1L-GeBi2Te4/1L-MoSe2 | HSE06 with r²SCAN's spin-orbit shift | calculated energy gap of MoSe2 1.79 eV
Fm-3m Cu(100) with a Fm-3m Pd(100) overlayer | r²SCAN+rVV10 | interface separation energy 3.72 J/m² | shortest distance across the interface 2.45 Å | ΔΦ (Pd relative to Cu) 0.508 eV
Ia-3 La2O3(110) with a P21/m HfTe3(001) overlayer | r²SCAN+rVV10 (remark: this method failed a lab check: work of separation) | interface separation energy 0.401 J/m²
Mo(110) on TiO2-ended BaTiO3(001) (cubic perovskite structure) | r²SCAN+rVV10 with HSE06 band edges | electron barrier height 0.0745 eV
Im-3m W(110) with a C2/m Hf2Te(001) overlayer | r²SCAN+rVV10 | interface separation energy 2.56 J/m² | shortest distance across the interface 2.75 Å | ΔΦ (Hf2Te relative to W) -1.54 eV
Fm-3m TaN(100) with an I4/mcm Nb5Si3(100) overlayer | r²SCAN+rVV10 | interface separation energy 3.12 J/m² | shortest distance across the interface 2.16 Å | ΔΦ (Nb5Si3 relative to TaN) 0.789 eV
double perovskite Ba2InNbO6 | HSE06 | calculated direct band gap 5.17 eV
I4/mcm Hf2Si(101) on Imma Zn2SnO4(100) [spinel (110)] | r²SCAN+rVV10 (remark: this method failed a lab check: work of separation) | interface separation energy 3.72 J/m²
amorphous SiO2/HfO2 stack with an oxide layer whose cations are 75% ytterbium and 25% dysprosium | r2SCAN (remark: a learned potential made the glass) | threshold voltage shift ΔVth -0.410 V | added stack thickness Δt 2.48 Å | energy per cation with respect to the bulk crystalline oxide 0.125 eV
In0.5625Ga0.4375As–In0.375Al0.4375Ga0.1875As0.0625P0.9375 heterointerface, strained to In0.25Al0.75As (001) | HSE06+SOC | barrier height for electrons going from In0.5625Ga0.4375As to In0.375Al0.4375Ga0.1875As0.0625P0.9375 0.581 eV | barrier height for holes going from In0.5625Ga0.4375As to In0.375Al0.4375Ga0.1875As0.0625P0.9375 0.651 eV | calculated energy gap of In0.5625Ga0.4375As 0.644 eV | calculated energy gap of In0.375Al0.4375Ga0.1875As0.0625P0.9375 1.88 eV
Fm-3m Pd(111) on Ama2 Sr2SnS4(010) | r²SCAN+rVV10 | shortest distance across the interface 2.23 Å | potential step due to the interface dipole 2.21 eV
F-43m GaN(110) on a F-43m AlAs(110) substrate | r²SCAN+rVV10 with HSE06 band edges | barrier height for holes going from GaN to AlAs -1.08 eV | barrier height for electrons going from AlAs to GaN -0.0576 eV
Fm-3m GeTe(100) contacted by Fm-3m TiN(100) | r²SCAN+rVV10 with HSE06 band edges (remark: this method failed a lab check: a barrier's change between two metals on one substrate) | electron barrier height -0.0852 eV | hole barrier height 0.367 eV
I4/mmm Bi2O2Se(103) on a F-43m InP(110) substrate | r²SCAN+rVV10 with HSE06 band edges | barrier height for holes going from Bi2O2Se to InP -0.172 eV | barrier height for electrons going from InP to Bi2O2Se -0.606 eV
P63mc BeO(10-10) on a C2/c ZnSiO3(100) substrate | r²SCAN+rVV10 with HSE06 band edges | barrier height for holes going from BeO to ZnSiO3 -0.793 eV | barrier height for electrons going from ZnSiO3 to BeO 3.25 eV
I-42m Cu2HgGeS4(001) on P4/nmm WO3(001) | r²SCAN+rVV10 with HSE06 band edges | barrier height for holes going from Cu2HgGeS4 to WO3 1.61 eV | barrier height for electrons going from WO3 to Cu2HgGeS4 1.03 eV
I4mm BaSrTi2O6(110) [perovskite (100)] with a F-43m ZnS(110) overlayer, lattice match 2 | r²SCAN+rVV10 | interface separation energy 0.593 J/m² | shortest distance across the interface 2.04 Å | potential step due to the interface dipole 1.18 eV
YOCl homobilayer | r²SCAN+rVV10 (remark: this method failed a lab check: normal stiffness) | normal stiffness per unit area 42.3 GPa/nm
Pm-3m ScF3(100) with a Fm-3m Ar(100) overlayer | r²SCAN+rVV10 | interface separation energy 0.113 J/m² | shortest distance across the interface 2.86 Å | potential step due to the interface dipole -0.388 eV
P21/c TaON(100) with a Pmc21 AlGaN2(100) [wurtzite (11-20)] overlayer | r²SCAN+rVV10 | interface separation energy 3.46 J/m² | shortest distance across the interface 1.71 Å | potential step due to the interface dipole -1.92 eV
tetragonal Zr3Te (#82) | r2SCAN | energy released on reaction with solid magnesium 0.00 eV per Mg atom | first-step magnesium uptake by weight of starting material 0.0 %
Pmn21 Cu2CdSiS4(010) on a Fm-3m LiI(111) substrate | r²SCAN+rVV10 with HSE06 band edges | barrier height for holes going from Cu2CdSiS4 to LiI 0.227 eV | barrier height for electrons going from LiI to Cu2CdSiS4 -2.38 eV
Ru(10-11)–monolayer InSe interface | r²SCAN+rVV10 (remark: the sheet didn't stay whole) | unrelaxed work of adhesion 3.61 J/m² | interlayer spacing at the contact 1.84 Å | WF of the contact 5.08 eV | E_vac(with sheet) − E_vac(without sheet) 0.0481 eV
I41/a ZrGeO4(001) on an I41/a HfGeO4(001) substrate | r²SCAN+rVV10 with HSE06 band edges | barrier height for holes going from ZrGeO4 to HfGeO4 -0.0502 eV | barrier height for electrons going from HfGeO4 to ZrGeO4 -0.471 eV
Pn-3m Cu2O(110) with a Pnnm CaCl2(010) overlayer | r²SCAN+rVV10 | shortest distance across the interface 2.16 Å
I-42d CuInS2(101) with a Pc Ag2ZnSiS4(010) overlayer | r²SCAN+rVV10 | interface separation energy 0.573 J/m² | shortest distance across the interface 2.30 Å | potential step due to the interface dipole -0.373 eV
Fm-3m Ag(111) on Fm-3m Na2S(111) | r²SCAN+rVV10 with HSE06 band edges (remark: this method failed a lab check: a barrier's change between two metals on one substrate) | electron barrier height 1.51 eV | hole barrier height 2.08 eV
Si0.5Ge0.5–Si0.8125Ge0.1875 heterointerface, strained to Si (001) | HSE06+SOC | barrier height for electrons going from Si0.5Ge0.5 to Si0.8125Ge0.1875 -0.124 eV | barrier height for holes going from Si0.5Ge0.5 to Si0.8125Ge0.1875 0.324 eV | calculated energy gap of Si0.5Ge0.5 0.781 eV | calculated energy gap of Si0.8125Ge0.1875 0.980 eV
I41/amd HfSiO4(110) contacted by I4/m Ti5Te4(110) | r²SCAN+rVV10 with HSE06 band edges (remark: this method failed a lab check: a barrier's change between two metals on one substrate) | electron barrier height 1.87 eV | hole barrier height 5.42 eV
R-3m KPrO2(0001) with a P63/mmc AuSn(0001) overlayer | r²SCAN+rVV10 | shortest distance across the interface 3.28 Å | potential step due to the interface dipole 2.70 eV
Fm-3m LiI(100) on Fd-3m Si(110), fit 2 | r²SCAN+rVV10 | interface separation energy 0.334 J/m² | shortest distance across the interface 2.58 Å | potential step due to the interface dipole -1.24 eV
Ta(110)/BaO-terminated BaZrO3(001) interface | r²SCAN+rVV10 with HSE06 band edges | electron barrier height 0.491 eV